First-principles data

Hf2BTe (space group P63/mmc) by r²SCAN → density 11.00 g/cm³, energy above competing phases -27 meV/atom, cohesive energy 6.16 eV/atom, states at Fermi level 0.47 per eV per atom
Nb5C4H (space group I4/m) by r²SCAN → density 7.68 g/cm³, energy above competing phases 10 meV/atom, cohesive energy 7.13 eV/atom, states at Fermi level 0.30 per eV per atom
B8BiHf5Tl (space group P3m1) by GGA-PBEsol → density 12.03 g/cm³, energy above competing phases 48 meV/atom, states at Fermi level 0.11 per eV per atom
InS2Tl-II (space group R-3m) by r2SCAN+rVV10 → density 6.69 g/cm³, energy above competing phases -27 meV/atom, cohesive energy 3.50 eV/atom
MnIr2Al4 (space group I4/mmm), no spin by r²SCAN → density 9.76 g/cm³, cohesive energy 5.13 eV/atom, states at Fermi level 0.681 per eV per atom
CaY2Co (space group Pnma) by r²SCAN → density 4.13 g/cm³, energy above competing phases 148 meV/atom, cohesive energy 3.67 eV/atom, states at Fermi level 1.11 per eV per atom
HgGeSe (space group P21/m) by r2SCAN+rVV10 → density 8.02 g/cm³, energy above competing phases 70 meV/atom, cohesive energy 2.60 eV/atom, states at Fermi level 0.09 per eV per atom
Ga2N (space group R3m) by r²SCAN → density 6.23 g/cm³, energy above competing phases 81 meV/atom, cohesive energy 3.84 eV/atom, states at Fermi level 0.11 per eV per atom
Ge2RhTm2 (space group C2/m) by r²SCAN → density 9.88 g/cm³, energy above competing phases -5 meV/atom, states at Fermi level 0.38 per eV per atom
CuO4V (space group Imma) by r2SCAN+U+rVV10 → density 4.65 g/cm³, energy above competing phases 130 meV/atom
GdVAs30Te16Se32 (space group Cm) by r2SCAN+rVV10 → density 5.61 g/cm³, energy above competing phases 19 meV/atom, cohesive energy 3.01 eV/atom
RuSc6Te2 (space group P-62m) by LDA → density 5.62 g/cm³, states at Fermi level 0.99 per eV per atom